Calculated properties

At the DFT-HSE06 level, the Hf-N pair (Hf(Ge)–N(O)) in α-quartz germanium oxide (P3_121) (charge +1, spin 1, about C1 symmetry, nucleus: Ge with 3 O at 1.73 Å and 1 N at 1.90 Å, 1.9 Å from the atom with the most spin) (remark: the isotropic part lacks core polarization) shows an isotropic ⁷³Ge hyperfine coupling a of 16.3 MHz and an axial ⁷³Ge hyperfine coupling b (A∥ = a + 2b) of 0.57 MHz.
At the DFT-HSE06 level, Pt on Ge's site in diamond-cubic Ge (Fd-3m) (at the measured lattice, charge +1, spin 1/2, about C3v symmetry, nucleus: Ge with 1 Pt at 2.41 Å and 3 Ge at 2.46 Å, 2.41 Å from the atom with the most spin) (remark: sensitive to the k-mesh; rough, as it's sensitive to the k-mesh; the isotropic part lacks core polarization) shows an isotropic ⁷³Ge hyperfine coupling a of -66.8 MHz and an axial ⁷³Ge hyperfine coupling b (A∥ = a + 2b) of -10.1 MHz.